Simulation summary

Within r²SCAN, BeSiP₂ [I4̄2d] is found to have a volumetric mass density of 2.46 g/cc and an atomization energy per atom of 4.26 eV/atom. TaMgLaBaO₆ [C2/m] was studied in HSE, where its calculated smallest direct band-gap energy Eg,dir equals 5.73 eV. Al₃ZnRh₄ [Im3̄m] (spin-orbit: if heavy) was studied in phonons alone in r²SCAN, at 300 K, where its phonon contribution to the electrical resistivity at 300 K at the r2SCAN level, with any spin-orbit coupling (SOC) correction included equals 3.78 uOhm cm and its r2SCAN electron mean free path at 300 K, including any spin-orbit correction equals 57.7 nm. Pt3HfO8 [P2/m] was studied in HSE, where its atomic volume equals 11.2 Å³/atom. Within HSE, NbGaBa₂N₄ [Cmc2₁] is found to have an atomic volume of 17.9 Å³/atom. Lu₄Sr₃O₉ [R32] was studied in r²SCAN, where its K0 equals 126 GPa. SiC₂ [P4₂/mmc] was studied in r²SCAN, where its ΔEf equals 0.51 eV/atom. TiFeCoAl [F-43m] (temperature: 300, bands: hse06, carriers: holes, doping: 19) was studied in strained cells' stresses (r²SCAN), where its longitudinal (P-wave) modulus fed into AMSET equals 406 GPa.